DFT results

Within HSE06, Bi2CaS4 (space group Cmcm, No. 63) is found to have a calculated smallest direct gap of 1.73 eV, a bandgap calculated with spin–orbit coupling (SOC) of 0.77 eV and a calculated min. direct gap (incl. SOC) of 0.79 eV.